Calculated properties

formula, symmetry, system, method, result
Ce₂Cl₅O₂, Cmmm, "-2.25% (010) biaxial strain, out-of-plane dimension fixed", DFT (r2SCAN), average nearest-neighbor distance 2.440 Å; shortest bond length from Cl to its first coordination sphere 2.766 Å; maximum first-shell Cl–neighbour separation r_max 3.474 Å
As₂Cu₃K₂Rb, R3̄m, -, hybrid DFT (HSE06), calculated smallest direct gap 2.028 eV; Voigt–Reuss–Hill shear modulus 12.44 GPa; Hill-averaged Young's modulus 31.90 GPa; elastic stiffness constant C11 40.41 GPa; elastic stiffness constant C12 11.60 GPa; elastic stiffness constant C13 17.89 GPa
AgW₄, I4/m, -, EAM (force field), bulk modulus K 254 GPa
BeMnS₂, I4̄2d, at 4.5 gigapascals, DFT (PBEsol), volume per atom 15.7 Å3/atom
CeCoRhSiSn, Imm2, -, DFT (PBEsol), calculated band gap E_g 0.00 eV
YOBr, P4/nmm, -, r2SCAN+D3(BJ), reciprocal of the direction-averaged inverse hole effective mass 0.972 m_0
FeO₄Rb₃, I4/mmm, -, DFT-LDA, net spin moment 0.60 Bohr magnetons per atom
FeMnO₃, P2₁/m, at 12 gigapascals, MGGAC, largest atomic spin magnetic moment 3.827 μ_B